Simulation summary

Q: What does ωB97M-V/SMD//B3LYP-D4 give for the splitting of Si(GeH₃)₂(OH)-GeH₃ (model cluster for SiGe) at its Si–Ge bond by the HF₂⁻ anion together with the NH₄⁺ cation in aqueous medium (1 M pre-complexed etchant, +3 explicit H2O, associative route) (remark: this method missed its lab check)?
A: The ΔE_elec of the reactant complex vs. separated reactants is -40.5 kJ mol⁻¹, the electronic energy of the Si–F bond-forming first transition state with respect to the separated reactants is -8.1 kJ mol⁻¹, the electronic energy of adduct IM1 with respect to the separated reactants is -20.4 kJ mol⁻¹, the ΔEel(separated reactants → IM2, bond broken and new group on the central atom) is -8.3 kJ mol⁻¹, the electronic energy change from the separate reactants to transition state 3 (2 hydrogen transfers) is 8.5 kJ mol⁻¹ and the electronic energy of the product complex relative to the isolated reactants is -121.2 kJ mol⁻¹.

Q: What does BEEF-vdW on rescaled rev-vdW-DF2 geometries give for Nb_Si in PtSi(011) (Si termination, depth 3.1 Å) (c > a > b cell setting, Nb does not stay on the site when relaxed) (remark: the same calculation in rev-vdW-DF2 missed its lab check on pure metals)?
A: The substitutional energy of Nb at the Si site (μ_Nb and μ_Si from the pure solids) is 1.26 eV and the E_segr from a like site at 5.1 Å depth to this site (negative if exothermic) is -0.61 eV.

Task: estimate the hybrid DFT (HSE06) result for Sc on Hf's site next to a vacancy of O in HfZrO4 (space group Pc) (an ordered alloy, in its lowest form at each charge) (remark: not checked against measurements).
Answer: shift of the defect formation energy on -1.5% hydrostatic volume change, q = -1, Fermi level pinned at the valence band maximum -30 meV, shift of the defect formation energy on +1.5% hydrostatic volume change, q = -1, Fermi level pinned at the valence band maximum 27 meV, formation enthalpy change of the defect in charge state -1 with -2% equibiaxial strain in the (001) plane, Fermi energy at the valence-band edge -60 meV, formation enthalpy change of the defect in charge state -1 with +2% equibiaxial strain in the (001) plane, Fermi energy at the valence-band edge 6 meV, formation energy change ΔE_form at the VBM for defect charge -1 (uniaxial stress ∥ [100], -1% strain) -33 meV and formation energy change ΔE_form at the VBM for defect charge -1 (uniaxial stress ∥ [100], +1% strain) 26 meV

Q: What does hybrid DFT (HSE06) give for Al on Hf's site next to N on O's site in HfO2 (space group Pca21) (charge +1, spin 1/2, on the O site with 3 Hf at a mean 2.10 Å, about C1 symmetry, nucleus: N with 1 O at 1.41 Å, 1 Al at 1.93 Å and 1 Hf at 2.34 Å, part of the defect and with the most spin) (remark: the electron may be partly the host's own)?
A: The ¹⁴N isotropic hyperfine coupling constant is 33.3 MHz, the nitrogen-14 anisotropic hyperfine parameter (A∥ − a)/2 is 42.2 MHz, the CQ(¹⁴N) is -6.73 MHz, the quadrupole asymmetry parameter is 0.61, the local spin population from Voronoi analysis is 0.815 electrons and the PAW-sphere s spin population of the atom is 0.022 electrons.